According to r²SCAN, La4In3 (R-3) has a volume of 31 Å³ per atom.
According to r²SCAN, Cu2ZnGeTe2S2 (Fmm2) has a volume of 23 Å³ per atom.
At the r2SCAN+U+rVV10 level, the cesium zinc iron chloride CsZnFe2Cl8 (C2/m) shows a volume of 27 Å³ per atom.
At the r²SCAN level, Zr2PdPt (Amm2) shows a volume of 19 Å³ per atom.
At the r²SCAN level, the Ag-Ga compound AgGa4 (Imma) shows a volume of 18 Å³ per atom.
According to r²SCAN, the Co-Pd-Cu compound CoPd6Cu (P4/mmm) has a volume of 14 Å³ per atom.
At the r²SCAN level, the Mg-In-Sn compound MgIn4Sn (P-6m2) shows a volume of 26 Å³ per atom.
According to r²SCAN, the V-W-Cr compound V2W2Cr (C2/m) has a volume of 14 Å³ per atom.
According to r²SCAN, CrLaO4F (C2/m) has a volume of 17 Å³ per atom.
At the r²SCAN level, Hf2TiRh4As4 (Pm) shows a volume of 17 Å³ per atom.
At the r²SCAN level, the La-Sn-Bi compound La10Sn3Bi3 (P-62m) shows a volume of 35 Å³ per atom.
At the r2SCAN+rVV10 level, RhKHCl6 (P1) shows a volume of 24 Å³ per atom.
According to r²SCAN, AcNaTe2O8 (I-4) has a volume of 15 Å³ per atom.
According to r²SCAN, K3YTe2O9 (P63/mmc) has a volume of 15 Å³ per atom.
According to r²SCAN, the Zn-In compound Zn3In5 (Cmmm) has a volume of 22 Å³ per atom.
At the r²SCAN level, the rubidium thallium scandium fluoride RbTl2ScF6 (P2_1/c) shows a volume of 19 Å³ per atom.
At the r2SCAN+rVV10 level, the cesium silver protactinium telluride CsAgPaTe4 (P2_1/m) shows a volume of 34 Å³ per atom.
According to r2SCAN+U, LiFeGaF6 (P42nm) has a volume of 11 Å³ per atom.
At the r²SCAN level, Sc5Mg2Hf (I4/mmm) shows a volume of 24 Å³ per atom.
According to r2SCAN+U, the silver manganese zirconium oxide Ag3Mn4ZrO12 (Im-3) has a volume of 10 Å³ per atom.
At the r²SCAN level, the Hf-Zr-In compound HfZrIn (I4mm) shows a volume of 22 Å³ per atom.
At the r2SCAN+rVV10 level, the aluminum selenide AlSe2 (C2/m) shows a volume of 24 Å³ per atom.
According to r²SCAN, the Sc-Zr-Zn compound Sc3Zr2Zn3 (Immm) has a volume of 20 Å³ per atom.
At the r²SCAN level, the lithium gadolinium yttrium fluoride Li2GdYF8 (I-4) shows a volume of 12 Å³ per atom.